DFT results

BaNiO2 (Cmcm, no. 63), Ir-on-Ni substitution, site fraction 1/8; LC-ωPBE; calculated largest E_g near the Fermi energy 6.945 eV; calculated occupied-unoccupied gap 6.945 eV; net magnetic moment of the simulation cell (spin only) 1 μB; largest single-site spin moment (m_max) 0.574 μB